Computed values

We ran optB88-vdW on tungsten aluminum molybdenum nitride (W3Al2MoN6) (space group Cm) (remark: doubtful: it includes the strain energy of another functional's geometry) and found that its energy of mixing from WMoN2 and WAlN2 in the Cm structure is -35.48 meV/atom.